Computed values

GaO3Sc (No. 155); DFT-LDA (remark: doubtful: it includes the strain energy of another functional's geometry); formation energy per atom: -3.1 eV atom⁻¹
ordered In0.2Ga0.8Sb (No. 8), Hg_Ga defect (site 3 of 4), site fraction 1/12; PBE+D3(BJ) (remark: doubtful: it includes the strain energy of another functional's geometry); energy of substitution: 0.8 eV